Relaxed structures from a DFT study of interstitial H near the interface of Si2N2O on Si(001)

They can include metastable forms and reference structures, such as a clean host or a free molecule. Learned potentials proposed many of the starting structures, and made any amorphous part.

A periodic cell (H9N50O25Si161, charge -1), relaxed in r2SCAN:
245
Lattice="11.5491 0 0 0 11.5491 0 -0.0578 0.2343 28.0609" pbc="T T T"
O 7.356 7.467 0.108
N 11.321 0.234 0.171
N 3.495 3.328 0.354
Si 9.488 3.909 0.72
Si 6.532 11.481 0.675
Si 1.378 0.329 0.894
Si 5.095 3.693 0.918
Si 5.889 7.622 0.87
Si 1.361 7.763 0.913
Si 9.695 0.094 0.989
Si 10.478 7.799 0.989
Si 2.072 4.018 1.141
Si 1.895 9.803 2.035
Si 5.81 1.804 2.099
Si 9.623 5.862 2.075
Si 5.957 9.637 2.093
Si 9.523 2.058 2.247
Si 5.582 5.697 2.181
Si 9.752 9.665 2.245
Si 1.671 2.08 2.41
Si 1.923 5.973 2.362
Si 7.64 5.799 3.431
Si 3.896 9.745 3.371
Si 3.806 1.908 3.481
Si 7.619 1.978 3.583
Si 11.474 5.759 3.587
Si 7.782 9.606 3.56
Si 0.089 9.734 3.609
Si 11.357 2.026 3.735
Si 3.826 5.914 3.687
Si 3.831 3.868 4.868
Si 7.667 3.926 4.886
Si 7.677 7.685 4.896
Si 11.536 7.745 4.904
Si 3.868 7.883 4.908
Si 3.828 11.58 4.878
Si 7.694 11.568 4.899
Si 11.51 0.06 5.005
Si 11.475 3.932 5.04
Si 5.743 3.922 6.245
Si 5.757 11.595 6.25
Si 1.925 0.054 6.288
Si 1.925 3.88 6.267
Si 9.538 3.917 6.324
Si 9.603 7.718 6.27
Si 1.924 7.766 6.261
Si 5.77 7.784 6.292
Si 9.573 11.576 6.321
Si 1.922 1.977 7.642
Si 5.762 1.992 7.602
Si 9.579 1.975 7.649
Si 1.938 5.811 7.605
Si 5.738 5.825 7.631
Si 9.574 9.636 7.639
Si 1.9 9.677 7.64
Si 9.588 5.819 7.676
Si 5.763 9.703 7.651
Si 3.85 2.002 8.984
Si 7.661 1.982 9.003
Si 11.525 1.977 8.978
Si 0.008 5.779 8.976
Si 3.823 5.798 9.007
Si 7.655 5.81 9.019
Si 3.83 9.69 9.007
Si 7.675 9.68 9.019
Si 11.514 9.654 8.979
Si -0.001 7.706 10.309
Si 3.828 7.734 10.328
Si 11.511 11.601 10.317
Si 3.839 0.098 10.35
Si -0.001 3.873 10.389
Si 3.82 3.885 10.409
Si 7.671 3.88 10.405
Si 7.65 7.74 10.351
Si 7.684 11.619 10.365
Si 9.617 7.713 11.635
Si 1.883 0.111 11.663
Si 1.91 7.735 11.677
Si 5.727 7.695 11.704
Si 5.76 11.617 11.716
Si 9.616 11.641 11.715
Si 1.898 3.872 11.8
Si 5.739 3.862 11.775
Si 9.62 3.878 11.76
Si 9.623 9.645 12.942
Si 1.901 9.719 12.936
Si 5.697 9.647 12.984
Si 1.927 5.845 13.094
Si 5.758 5.79 13.115
Si 9.587 5.844 13.064
Si 1.856 1.922 13.175
Si 5.788 1.939 13.161
Si 9.671 1.972 13.179
Si 7.671 9.529 14.209
Si 3.762 9.65 14.329
Si 0.001 9.82 14.27
Si 3.825 1.667 14.432
Si 11.511 5.982 14.393
Si 7.744 1.925 14.531
Si 3.857 5.829 14.492
Si 7.687 5.764 14.476
Si -0.008 2.036 14.695
H 3.672 2.93 15.455
Si 7.668 11.359 15.595
Si 7.606 7.737 15.74
Si 3.777 7.788 15.729
Si -0.018 8.001 15.663
Si 7.829 3.88 15.907
Si 0.05 4.19 15.866
Si 3.812 11.368 15.895
Si 11.446 11.491 15.934
Si 3.881 4.429 16.341
Si 9.565 8.219 16.915
Si 5.862 10.682 16.902
Si 1.844 7.897 17.094
Si 5.657 8.168 17.063
Si 9.375 11.118 17.167
Si 5.92 3.727 17.265
Si 9.757 4.425 17.315
Si 1.831 11.126 17.25
Si 1.812 4.734 17.384
O 9.302 1.005 18.011
N 1.904 9.474 17.993
N 1.624 6.376 18.072
N 9.104 9.594 18.06
N 6.091 2.221 18.287
H 10.08 3.36 18.291
O 1.521 3.553 18.517
Si 9.771 6.59 18.482
O 5.337 7.289 18.457
N 1.943 0.691 18.595
Si 6.157 0.515 18.724
N 6.365 4.717 18.677
N 8.257 7.165 19.102
Si 1.742 2.235 19.418
Si 5.522 5.995 19.439
Si 8.863 1.458 19.493
Si 6.662 3.274 19.535
Si 8.294 8.86 19.482
N 4.857 11.229 19.607
Si 3.318 0.364 19.71
Si 1.089 6.596 19.721
N 10.991 7.059 19.698
Si 1.645 9.482 19.693
N 7.504 0.484 19.88
H 7.918 6.686 19.931
O 6.811 9.397 19.941
N 3.382 2.069 19.975
N 8.261 3.014 19.986
N 4.124 5.152 20.01
O 0.064 9.678 20.035
N 2.092 7.944 20.366
O 10.135 1.168 20.458
N 2.509 10.659 20.611
Si 4.129 3.427 20.674
Si 10.829 8.431 20.74
Si 5.509 10.027 20.749
N 1.339 5.335 20.797
N 0.814 2.503 20.94
O 5.72 3.132 20.871
O 6.276 6.497 20.855
N 9.21 8.81 20.958
Si 3.002 5.489 21.245
N 4.722 8.61 21.444
Si 7.495 0.351 21.597
Si 10.857 2.074 21.597
Si 8.447 3.275 21.695
O 10.058 3.503 21.8
Si 1.341 3.918 21.789
Si 3.071 8.148 21.821
N 3.058 3.894 21.881
N 6.027 11.151 21.99
H 7.709 4.453 22.128
Si 5.902 7.474 22.122
O -0.029 8.237 22.203
Si 2.418 10.795 22.285
N 8.712 10.993 22.35
N 8.039 1.785 22.503
N 3.052 6.597 22.524
Si 8.671 9.311 22.498
O 3.609 0.198 22.723
N 7.155 8.5 22.77
O 1.069 11.432 22.856
N 2.592 9.279 23.001
Si 5.13 0.335 23.22
N 10.752 1.433 23.224
Si 9.135 0.729 23.421
N 5.168 2.046 23.392
H 6.046 2.547 23.42
N 0.805 4.272 23.44
N 5.375 6.4 23.475
H 6.769 8.845 23.651
Si 11.091 8.092 23.759
Si 0.809 1.096 23.901
O 7.941 6.072 23.862
N 10.53 6.51 23.935
N 9.72 9.134 23.931
N 2.197 2.134 23.963
Si 3.77 5.984 23.996
Si 3.871 2.615 24.306
N 3.493 4.324 24.448
Si 11.314 5.112 24.425
Si 6.523 5.974 24.615
Si 1.886 3.687 24.674
Si 2.191 9.376 24.656
Si 9.206 5.952 24.818
N 5.397 11.358 24.815
N 0.873 8.232 24.857
N 8.511 11.573 24.913
N 9.867 4.362 25.011
H 1.779 10.711 24.968
H 5.204 10.412 25.118
O 6.547 4.47 25.22
Si 9.195 10.044 25.294
N 3.202 6.796 25.411
O 0.561 0.726 25.462
O 3.453 9.307 25.748
O 6.434 7.113 25.782
N 0.664 5.543 25.877
Si 1.507 6.993 25.881
N 4.118 2.076 25.971
Si 5.408 0.972 26.073
N 6.851 1.956 26.145
O 8.068 9.199 26.125
O 8.917 6.693 26.237
N 9.783 1.747 26.322
N 1.623 3.246 26.336
O 10.408 10.499 26.287
Si 8.247 0.987 26.375
Si 9.752 3.442 26.441
Si 10.969 0.488 26.55
Si 6.866 3.625 26.596
Si 7.699 7.707 26.612
Si 3.548 7.95 26.656
Si 2.931 2.432 27.145
Si 0.789 4.425 27.262
N 8.36 3.89 27.359
N 1.988 7.676 27.396
O 5.441 11.65 27.457
O 5.767 4.236 27.57
H 10.022 8.177 27.636
N 10.778 3.988 27.691
O 4.719 8.023 27.729
O 2.396 1.009 27.781
N 8.134 0.287 28.004

A periodic cell (H9N50O25Si161, charge +1), relaxed in r2SCAN:
245
Lattice="11.5491 0 0 0 11.5491 0 -0.0578 0.2343 28.0609" pbc="T T T"
O 7.359 7.453 0.109
N 11.327 0.227 0.177
N 3.502 3.326 0.365
Si 9.491 3.907 0.72
Si 6.538 11.475 0.676
Si 1.384 0.325 0.897
Si 5.103 3.693 0.922
Si 5.895 7.616 0.87
Si 1.368 7.76 0.913
Si 9.702 0.091 0.992
Si 10.482 7.798 0.99
Si 2.077 4.017 1.146
Si 1.903 9.8 2.038
Si 5.818 1.802 2.101
Si 9.626 5.862 2.079
Si 5.967 9.632 2.097
Si 9.529 2.057 2.25
Si 5.589 5.698 2.189
Si 9.761 9.663 2.249
Si 1.676 2.078 2.413
Si 1.927 5.973 2.368
Si 7.649 5.802 3.443
Si 3.904 9.746 3.373
Si 3.813 1.907 3.479
Si 7.627 1.979 3.587
Si 11.478 5.763 3.594
Si 7.791 9.605 3.565
Si 0.098 9.736 3.611
Si 11.363 2.032 3.739
Si 3.832 5.917 3.691
Si 3.84 3.868 4.864
Si 7.677 3.925 4.891
Si 7.689 7.69 4.906
Si -0.008 7.752 4.909
Si 3.874 7.886 4.909
Si 3.837 11.584 4.876
Si 7.705 11.569 4.902
Si 11.519 0.064 5.004
Si 11.483 3.936 5.044
Si 5.75 3.925 6.242
Si 5.765 11.598 6.246
Si 1.934 0.059 6.284
Si 1.936 3.881 6.263
Si 9.548 3.921 6.329
Si 9.613 7.733 6.285
Si 1.933 7.772 6.261
Si 5.777 7.79 6.291
Si 9.586 11.582 6.323
Si 1.932 1.982 7.641
Si 5.771 1.996 7.598
Si 1.949 5.814 7.601
Si 5.745 5.829 7.627
Si 1.91 9.685 7.641
Si 9.59 1.98 7.655
Si 9.597 5.826 7.678
Si 5.773 9.712 7.652
Si 9.589 9.66 7.666
Si -0.01 1.982 8.982
Si 3.858 2.006 8.981
Si 7.667 1.99 9.002
Si 0.022 5.786 8.968
Si 3.833 5.805 9.002
Si 7.661 5.821 9.014
Si -0.009 9.673 9.001
Si 3.84 9.699 9.005
Si 7.674 9.705 9.033
Si 0.016 7.707 10.305
Si 3.838 7.741 10.319
Si 7.662 7.754 10.34
Si -0.007 11.62 10.344
Si 3.85 0.108 10.352
Si 7.68 0.097 10.387
Si 0.005 3.882 10.38
Si 3.832 3.889 10.399
Si 7.678 3.889 10.396
Si 9.628 7.72 11.62
Si 1.922 0.133 11.701
Si 9.628 3.88 11.75
Si 1.928 7.748 11.677
Si 5.74 7.72 11.686
Si 5.75 11.635 11.747
Si 9.631 11.635 11.71
Si 1.907 3.878 11.791
Si 5.75 3.867 11.77
Si 9.632 9.641 12.938
Si 9.588 5.851 13.039
Si 1.914 9.722 12.951
Si 5.707 9.652 12.991
Si 5.783 5.809 13.083
Si 1.926 5.853 13.085
Si 1.899 1.971 13.226
Si 5.777 1.977 13.206
Si 9.679 1.964 13.157
Si 7.682 9.524 14.206
Si 3.776 9.656 14.342
Si 0.004 9.822 14.269
Si 11.506 6.009 14.37
Si 7.766 1.909 14.515
Si 3.871 5.825 14.453
Si 7.7 5.772 14.46
Si 3.829 1.859 14.618
Si -0.01 2 14.676
Si 7.672 11.348 15.597
Si 7.609 7.733 15.737
Si -0.031 8.002 15.666
Si 4.114 3.895 15.817
Si 11.514 4.178 15.79
Si 3.774 7.774 15.752
Si 7.892 3.873 15.872
Si 3.809 11.392 15.925
Si 11.439 11.477 15.944
H 3.027 4.247 16.942
Si 9.556 8.215 16.926
Si 5.864 10.67 16.906
Si 1.826 7.885 17.092
Si 5.663 8.158 17.069
Si 6.016 3.631 17.221
Si 9.368 11.116 17.18
Si 9.75 4.425 17.34
Si 1.818 11.107 17.266
Si 1.496 4.711 17.451
O 9.296 1.004 18.013
N 1.892 9.448 17.991
N 1.6 6.326 18.077
N 9.099 9.586 18.061
N 6.122 2.174 18.258
H 10.098 3.331 18.268
O 5.322 7.248 18.432
O 1.394 3.492 18.519
Si 9.768 6.593 18.499
N 1.911 0.661 18.609
N 6.311 4.674 18.619
Si 6.172 0.476 18.736
N 8.249 7.155 19.104
Si 5.503 5.962 19.426
Si 8.859 1.45 19.502
Si 1.695 2.189 19.451
Si 6.648 3.247 19.519
Si 8.288 8.853 19.492
N 4.855 11.219 19.608
Si 3.313 0.348 19.712
N 10.993 7.053 19.699
Si 1.641 9.466 19.7
Si 1.084 6.585 19.764
N 7.509 0.467 19.887
N 3.358 2.064 19.939
H 7.9 6.679 19.932
O 6.799 9.384 19.924
N 8.249 3.012 19.976
N 4.101 5.128 19.99
O 0.06 9.667 20.029
N 2.092 7.924 20.363
O 10.135 1.165 20.456
N 2.511 10.639 20.609
Si 4.111 3.408 20.661
O 5.701 3.102 20.839
N 1.335 5.305 20.803
O 6.265 6.46 20.833
Si 10.824 8.431 20.75
Si 5.505 10.009 20.759
N 0.808 2.477 20.968
N 9.205 8.803 20.959
Si 3.002 5.466 21.252
N 4.723 8.582 21.431
Si 7.494 0.333 21.608
Si 10.841 2.061 21.618
Si 8.434 3.266 21.698
O 10.045 3.495 21.797
Si 1.343 3.892 21.816
Si 3.077 8.132 21.828
N 3.061 3.872 21.881
N 6.023 11.133 21.992
H 7.686 4.44 22.125
Si 5.903 7.441 22.114
O -0.03 8.231 22.205
Si 2.417 10.785 22.289
N 8.711 10.978 22.358
N 8.037 1.771 22.498
N 3.053 6.578 22.523
Si 8.668 9.296 22.509
O 3.61 0.2 22.697
N 7.153 8.476 22.755
O 1.068 11.423 22.852
N 2.601 9.268 23.001
Si 5.125 0.329 23.221
N 10.746 1.419 23.235
Si 9.13 0.715 23.433
N 5.167 2.04 23.386
N 0.805 4.257 23.45
H 6.049 2.529 23.455
N 5.378 6.377 23.467
H 6.768 8.798 23.645
Si 11.092 8.082 23.768
Si 0.811 1.081 23.908
O 7.944 6.058 23.859
N 10.534 6.5 23.936
N 9.717 9.12 23.937
N 2.196 2.124 23.967
Si 3.773 5.97 24.003
Si 3.872 2.604 24.312
N 3.491 4.312 24.449
Si 11.316 5.103 24.433
Si 6.526 5.96 24.614
Si 1.887 3.675 24.688
Si 2.198 9.367 24.66
Si 9.206 5.942 24.819
N 5.389 11.353 24.814
N 0.879 8.225 24.858
N 8.507 11.564 24.92
N 9.87 4.352 25.015
H 1.794 10.708 24.958
H 5.221 10.402 25.116
O 6.55 4.458 25.222
Si 9.193 10.034 25.303
N 3.208 6.79 25.411
O 0.566 0.71 25.467
O 6.432 7.105 25.775
O 3.458 9.299 25.752
N 0.674 5.531 25.878
Si 1.512 6.985 25.883
N 4.123 2.07 25.977
Si 5.41 0.963 26.078
O 8.064 9.19 26.128
N 6.853 1.948 26.151
O 8.916 6.684 26.236
N 9.788 1.737 26.327
N 1.628 3.235 26.349
O 10.406 10.49 26.294
Si 8.25 0.981 26.383
Si 9.756 3.433 26.447
Si 10.972 0.477 26.555
Si 6.869 3.617 26.601
Si 7.696 7.696 26.611
Si 3.554 7.942 26.659
Si 2.939 2.426 27.155
Si 0.793 4.419 27.268
N 8.364 3.88 27.366
N 1.993 7.667 27.399
O 5.446 11.638 27.46
O 5.774 4.239 27.575
H 10.026 8.171 27.637
N 10.782 3.984 27.696
O 4.721 8.015 27.737
O 2.408 1.003 27.792
N 8.14 0.283 28.013

A periodic cell (H9N50O25Si161, charge -1), relaxed in r2SCAN:
245
Lattice="11.5491 0 0 0 11.5491 0 -0.0578 0.2343 28.0609" pbc="T T T"
O 7.345 7.458 0.098
N 11.319 0.23 0.167
N 3.493 3.32 0.357
Si 9.486 3.908 0.722
Si 6.53 11.478 0.668
Si 1.377 0.325 0.886
Si 5.093 3.689 0.92
Si 5.886 7.615 0.867
Si 1.364 7.758 0.916
Si 9.694 0.091 0.983
Si 10.479 7.792 0.991
Si 2.07 4.012 1.139
Si 1.901 9.798 2.035
Si 5.814 1.797 2.1
Si 9.625 5.856 2.083
Si 5.964 9.63 2.092
Si 9.528 2.051 2.248
Si 5.586 5.692 2.187
Si 9.758 9.661 2.244
Si 1.675 2.071 2.409
Si 1.93 5.965 2.365
Si 7.647 5.789 3.444
Si 3.902 9.737 3.374
Si 3.811 1.895 3.482
Si 7.627 1.967 3.586
Si 11.483 5.747 3.591
Si 7.789 9.595 3.562
Si 0.096 9.726 3.609
Si 11.365 2.017 3.738
Si 3.831 5.905 3.693
Si 3.843 3.855 4.868
Si 7.68 3.911 4.893
Si 0 7.736 4.902
Si 7.692 7.677 4.903
Si 3.879 7.873 4.912
Si 3.84 11.57 4.882
Si 7.708 11.555 4.904
Si 11.522 0.049 5.008
Si 11.488 3.92 5.044
Si 5.755 3.908 6.247
Si 1.94 3.862 6.269
Si 9.555 3.901 6.331
Si 9.623 7.707 6.275
Si 1.936 7.752 6.264
Si 5.783 7.771 6.294
Si 1.938 11.587 6.292
Si 5.771 11.579 6.253
Si 9.589 11.559 6.328
Si 1.94 1.962 7.649
Si 5.78 1.978 7.605
Si 1.957 5.794 7.608
Si 5.754 5.811 7.635
Si 1.917 9.66 7.649
Si 9.598 1.958 7.659
Si 9.607 5.805 7.679
Si 9.603 9.624 7.658
Si 5.786 9.688 7.659
Si -0.003 1.958 8.992
Si 3.868 1.982 8.989
Si 7.678 1.967 9.009
Si 0.028 5.759 8.976
Si 3.842 5.78 9.011
Si 7.676 5.795 9.021
Si -0.004 9.64 9.008
Si 3.852 9.667 9.011
Si 7.699 9.659 9.031
Si 0.025 7.676 10.321
Si 3.849 7.712 10.334
Si 0.004 11.59 10.348
Si 0.019 3.857 10.393
Si 3.845 3.864 10.412
Si 7.693 3.866 10.408
Si 7.668 7.716 10.362
Si 3.868 11.624 10.35
Si 7.716 11.602 10.367
Si 9.638 7.687 11.645
Si 1.935 0.104 11.698
Si 1.937 7.705 11.693
Si 5.745 7.652 11.717
Si 5.793 11.574 11.71
Si 9.647 11.632 11.726
Si 5.769 3.83 11.781
Si 1.92 3.851 11.808
Si 9.643 3.862 11.768
Si 9.637 9.63 12.937
Si 1.923 9.691 12.948
Si 5.708 9.605 12.987
Si 5.825 1.895 13.149
Si 5.753 5.747 13.144
Si 1.955 5.819 13.118
Si 9.606 5.822 13.08
Si 1.942 1.929 13.226
Si 9.725 1.961 13.197
Si 7.685 9.491 14.206
Si 3.778 9.572 14.35
Si 0.008 9.833 14.263
Si -0.018 5.974 14.407
Si 3.922 1.816 14.535
Si 7.781 1.905 14.518
Si 3.858 5.646 14.544
Si 7.7 5.72 14.485
Si 0.054 2.07 14.715
Si -0.027 8.015 15.649
Si 7.673 11.33 15.58
Si 7.611 7.7 15.742
Si 3.742 7.679 15.752
Si 3.786 3.685 15.949
Si 7.858 3.843 15.937
Si 0.157 4.234 15.928
Si 3.819 11.367 15.86
Si 11.457 11.505 15.931
Si 9.565 8.202 16.922
Si 5.854 10.643 16.878
Si 5.638 8.13 17.045
Si 1.792 7.901 17.119
Si 5.858 3.593 17.163
Si 1.845 11.132 17.245
Si 9.373 11.105 17.157
Si 9.815 4.414 17.333
Si 2.013 4.764 17.419
H 3.42 5.267 17.628
O 9.277 0.998 17.988
N 1.895 9.489 17.994
N 1.475 6.433 18.073
N 9.094 9.584 18.054
N 6.078 2.146 18.247
H 10.134 3.35 18.316
O 5.321 7.271 18.449
O 1.595 3.599 18.549
Si 9.77 6.579 18.503
N 1.951 0.705 18.582
N 6.227 4.655 18.582
Si 6.147 0.46 18.707
N 8.238 7.157 19.088
Si 1.754 2.252 19.408
Si 5.482 5.96 19.409
Si 8.831 1.454 19.466
Si 6.606 3.244 19.47
Si 8.275 8.85 19.473
N 4.836 11.199 19.591
Si 3.307 0.362 19.71
Si 1.04 6.606 19.73
Si 1.626 9.484 19.695
N 10.936 7.047 19.761
N 7.492 0.457 19.866
N 8.212 3.012 19.94
H 7.883 6.681 19.912
O 6.786 9.379 19.926
N 3.374 2.055 20.008
O 0.041 9.676 20.023
N 4.105 5.153 20.057
O 10.099 1.171 20.439
N 2.061 7.949 20.381
N 2.488 10.664 20.613
Si 4.107 3.429 20.69
Si 5.485 10.006 20.737
O 5.703 3.121 20.837
N 1.31 5.346 20.812
O 6.266 6.467 20.822
Si 10.801 8.444 20.752
N 0.788 2.508 20.923
N 9.181 8.823 20.956
Si 2.968 5.491 21.264
N 4.702 8.587 21.432
Si 7.472 0.339 21.581
Si 10.827 2.081 21.571
Si 8.403 3.273 21.651
O 10.016 3.505 21.767
Si 1.309 3.918 21.78
Si 3.048 8.145 21.826
N 3.024 3.891 21.892
N 6.001 11.139 21.977
H 7.67 4.449 22.097
Si 5.887 7.445 22.09
O 11.499 8.279 22.217
Si 2.4 10.797 22.286
N 8.681 10.989 22.358
N 8.011 1.783 22.475
N 3.019 6.6 22.544
Si 8.642 9.306 22.497
O 3.588 0.2 22.736
N 7.131 8.48 22.754
O 1.047 11.424 22.858
N 2.588 9.284 23.009
Si 5.116 0.332 23.209
N 10.728 1.441 23.204
Si 9.11 0.739 23.405
N 5.153 2.045 23.38
H 6.029 2.549 23.397
N 0.78 4.262 23.443
N 5.361 6.379 23.457
H 6.727 8.82 23.628
Si 11.075 8.106 23.768
Si 0.783 1.099 23.884
O 7.931 6.068 23.852
N 10.524 6.518 23.937
N 9.689 9.131 23.94
N 2.179 2.127 23.964
Si 3.755 5.98 23.995
Si 3.854 2.611 24.295
Si 11.303 5.117 24.427
N 3.476 4.319 24.451
Si 6.511 5.974 24.6
Si 1.87 3.68 24.666
Si 2.185 9.384 24.66
Si 9.194 5.96 24.811
N 5.398 11.363 24.807
N 0.862 8.243 24.865
N 8.501 11.591 24.912
N 9.854 4.371 25.017
H 1.78 10.721 24.977
H 5.224 10.414 25.11
O 6.542 4.478 25.227
Si 9.171 10.054 25.292
O 0.535 0.728 25.448
N 3.195 6.794 25.416
O 6.417 7.124 25.762
O 3.446 9.307 25.757
N 0.653 5.548 25.881
Si 1.497 6.998 25.88
N 4.11 2.074 25.964
Si 5.402 0.975 26.066
O 8.042 9.216 26.131
N 6.843 1.964 26.154
O 8.9 6.708 26.226
N 9.775 1.756 26.336
N 1.616 3.247 26.337
O 10.383 10.504 26.292
Si 8.24 0.996 26.375
Si 9.744 3.452 26.445
Si 10.956 0.489 26.545
Si 6.86 3.633 26.6
Si 7.678 7.716 26.597
Si 3.541 7.947 26.657
Si 2.926 2.431 27.138
Si 0.785 4.429 27.259
N 8.354 3.896 27.369
N 1.981 7.673 27.4
O 5.437 11.65 27.452
O 5.763 4.245 27.576
H 10.026 8.16 27.637
N 10.774 3.994 27.695
O 4.707 8.013 27.739
O 2.393 1.006 27.775
N 8.13 0.288 28.005

A periodic cell (H9N50O25Si161, charge +1), relaxed in r2SCAN:
245
Lattice="11.5491 0 0 0 11.5491 0 -0.0578 0.2343 28.0609" pbc="T T T"
O 7.362 7.463 0.11
N 11.327 0.226 0.175
N 3.503 3.325 0.365
Si 9.494 3.906 0.719
Si 6.54 11.475 0.677
Si 1.383 0.324 0.898
Si 5.103 3.692 0.924
Si 5.897 7.619 0.87
Si 1.365 7.757 0.911
Si 9.702 0.091 0.99
Si 10.478 7.799 0.992
Si 2.076 4.014 1.145
Si 1.898 9.798 2.039
Si 5.816 1.801 2.105
Si 9.621 5.863 2.08
Si 5.964 9.634 2.099
Si 9.525 2.056 2.25
Si 5.586 5.7 2.188
Si 9.757 9.665 2.252
Si 1.671 2.077 2.414
Si 1.92 5.972 2.368
Si 7.644 5.804 3.446
Si 3.898 9.747 3.374
Si 3.807 1.908 3.481
Si 7.624 1.98 3.59
Si 11.471 5.766 3.598
Si 7.786 9.607 3.57
Si 0.093 9.737 3.616
Si 11.358 2.033 3.742
Si 3.825 5.918 3.689
Si 3.831 3.87 4.865
Si 7.669 3.927 4.895
Si 7.68 7.693 4.911
Si 11.531 7.755 4.916
Si 3.863 7.886 4.91
Si 3.825 11.585 4.878
Si 7.696 11.571 4.908
Si 11.509 0.065 5.01
Si 11.473 3.938 5.048
Si 5.739 3.926 6.245
Si 5.752 11.6 6.249
Si 1.924 0.061 6.29
Si 1.926 3.884 6.266
Si 9.538 3.926 6.335
Si 9.601 7.739 6.295
Si 1.923 7.774 6.267
Si 5.763 7.791 6.293
Si 9.575 11.584 6.331
Si 1.919 1.986 7.646
Si 5.755 1.998 7.603
Si 1.937 5.816 7.606
Si 5.728 5.831 7.63
Si 1.897 9.688 7.649
Si 9.576 1.984 7.661
Si 9.582 5.83 7.686
Si 5.751 9.713 7.653
Si 9.572 9.665 7.681
Si 3.843 2.01 8.989
Si 7.65 1.994 9.006
Si 11.526 1.988 8.988
Si 0.008 5.79 8.975
Si 3.818 5.806 9.01
Si 7.642 5.824 9.019
Si 3.824 9.702 9.017
Si 7.644 9.711 9.04
Si 11.529 9.678 9.012
Si 0.003 7.71 10.315
Si 3.82 7.741 10.331
Si 7.63 7.758 10.344
Si 3.832 0.114 10.363
Si 7.646 0.103 10.396
Si -0.011 3.887 10.386
Si 3.814 3.892 10.41
Si 7.65 3.891 10.401
Si -0.019 11.63 10.353
Si 9.6 7.729 11.611
Si 1.909 0.147 11.719
Si 9.603 3.88 11.744
Si 1.913 7.747 11.694
Si 5.716 7.719 11.706
Si 9.604 11.622 11.701
Si 5.721 0.118 11.773
Si 1.888 3.884 11.804
Si 5.727 3.872 11.789
Si 9.623 9.637 12.946
Si 9.542 5.859 13.019
Si 1.903 9.729 12.956
Si 5.696 9.668 12.987
Si 9.621 1.949 13.132
Si 5.745 5.806 13.112
Si 1.914 5.85 13.11
Si 1.887 1.987 13.253
Si 5.714 2.007 13.257
Si 7.668 9.53 14.204
Si 11.459 6.008 14.341
Si 3.773 9.704 14.336
Si 0 9.793 14.284
Si 7.732 1.913 14.523
Si 3.847 5.82 14.507
Si 7.677 5.769 14.469
Si 11.478 1.951 14.631
Si 3.78 1.967 14.718
Si 7.663 11.35 15.599
Si 11.312 4.117 15.675
Si 7.6 7.738 15.734
Si 3.789 7.817 15.722
Si -0.02 7.97 15.691
Si 7.86 3.869 15.89
Si 3.803 11.434 15.923
Si 11.431 11.458 15.95
Si 3.923 4.013 16.07
H 1.193 4.4 16.292
Si 9.551 8.206 16.917
Si 5.854 10.688 16.907
Si 1.879 7.892 17.09
Si 5.661 8.175 17.068
Si 5.968 3.659 17.241
Si 9.364 11.105 17.178
Si 1.832 11.116 17.264
Si 9.744 4.399 17.378
Si 2.174 4.722 17.583
O 9.297 0.996 18.009
N 1.912 9.457 17.991
N 1.747 6.331 18.079
N 9.102 9.573 18.06
N 6.11 2.191 18.276
H 10.147 3.3 18.28
O 5.322 7.253 18.427
O 1.554 3.523 18.495
Si 9.778 6.583 18.486
N 1.939 0.671 18.608
N 6.342 4.691 18.633
Si 6.174 0.488 18.738
N 8.266 7.138 19.115
Si 1.747 2.201 19.443
Si 5.515 5.969 19.422
Si 8.87 1.447 19.498
Si 6.668 3.261 19.523
Si 8.301 8.839 19.493
N 4.871 11.209 19.611
Si 3.331 0.337 19.719
Si 1.119 6.582 19.732
N 11.031 7.06 19.65
Si 1.656 9.467 19.698
N 7.515 0.471 19.885
H 7.931 6.662 19.949
O 6.817 9.377 19.932
N 3.393 2.045 19.971
N 8.269 3.012 19.973
N 4.094 5.117 19.951
O 0.076 9.669 20.029
O 10.15 1.161 20.446
N 2.108 7.927 20.361
N 2.522 10.636 20.613
Si 4.136 3.396 20.677
Si 10.848 8.421 20.735
N 1.351 5.31 20.787
O 6.254 6.458 20.839
Si 5.523 10.008 20.762
N 0.823 2.493 20.938
O 5.73 3.132 20.857
N 9.228 8.789 20.953
Si 3.015 5.469 21.241
N 4.735 8.588 21.438
Si 7.507 0.334 21.605
Si 10.862 2.06 21.601
Si 8.455 3.265 21.695
O 10.067 3.493 21.787
Si 1.354 3.9 21.803
Si 3.088 8.134 21.825
N 3.075 3.88 21.876
N 6.038 11.135 21.995
H 7.715 4.444 22.124
Si 5.91 7.445 22.12
O -0.017 8.206 22.194
Si 2.428 10.781 22.291
N 8.728 10.976 22.346
N 8.054 1.771 22.494
N 3.072 6.577 22.513
Si 8.687 9.293 22.499
O 3.622 0.191 22.706
N 7.17 8.473 22.752
O 1.079 11.424 22.849
N 2.604 9.263 23.001
Si 5.138 0.326 23.224
N 10.763 1.422 23.223
Si 9.148 0.714 23.423
N 5.173 2.039 23.384
N 0.814 4.26 23.438
H 6.055 2.53 23.456
N 5.387 6.382 23.473
H 6.796 8.791 23.648
Si 11.102 8.073 23.758
Si 0.821 1.083 23.905
O 7.949 6.056 23.865
N 10.536 6.495 23.933
N 9.735 9.12 23.926
N 2.204 2.127 23.961
Si 3.782 5.97 24.001
Si 3.878 2.603 24.313
N 3.499 4.312 24.446
Si 11.32 5.097 24.424
Si 6.532 5.958 24.621
Si 1.893 3.679 24.684
Si 2.199 9.362 24.659
Si 9.213 5.939 24.823
N 5.401 11.351 24.817
N 0.883 8.216 24.852
N 8.521 11.562 24.911
N 9.876 4.347 25.012
H 1.786 10.7 24.957
H 5.228 10.4 25.118
O 6.55 4.455 25.224
Si 9.207 10.031 25.294
N 3.213 6.79 25.408
O 0.571 0.713 25.464
O 6.44 7.102 25.782
O 3.457 9.3 25.753
N 0.683 5.522 25.868
Si 1.516 6.979 25.879
N 4.127 2.068 25.976
Si 5.415 0.961 26.08
N 6.859 1.944 26.148
O 8.077 9.185 26.117
O 8.924 6.681 26.24
N 9.792 1.735 26.324
N 1.633 3.231 26.344
O 10.418 10.487 26.288
Si 8.256 0.976 26.376
Si 9.76 3.43 26.445
Si 10.978 0.476 26.552
Si 6.872 3.613 26.602
Si 7.706 7.697 26.613
Si 3.555 7.942 26.659
Si 2.942 2.423 27.154
Si 0.797 4.414 27.264
N 8.368 3.879 27.363
N 1.993 7.661 27.397
O 5.446 11.639 27.463
O 5.778 4.23 27.578
H 10.02 8.178 27.641
N 10.785 3.983 27.694
O 4.723 8.015 27.736
O 2.409 1.002 27.794
N 8.142 0.279 28.008
